Calculated properties

With hybrid DFT (HSE06), we obtain for interstitial O near the interface of SiO2 on Si0.75Ge0.25(001) strained to Si (1.7 Å into the Si0.75Ge0.25 from interface 1, bonded to 3 Si at charge +2, bonded to 2 Si at charge 0) (remark: one site in one model; one charge is only metastable; its rebonding leaves an atom further out short of a bond; this method missed its lab check; includes rebonding) a vertical level above valence band of Si0.75Ge0.25 (charge +1 to 0) of 0.21 eV, a relaxation energy after the vertical transition (charge +1 to 0) of 1.55 eV and a mass-weighted displacement ΔQ between the charge states (+1/0) of 8.4 amu^½ Å.